SevenNet-l3i5+D3(BJ) (machine-learned potential) predicts that BaHf4O12PbSr2 (space group #123) has a highest zone-centre vibration of the computed cell of 833.9 cm⁻¹.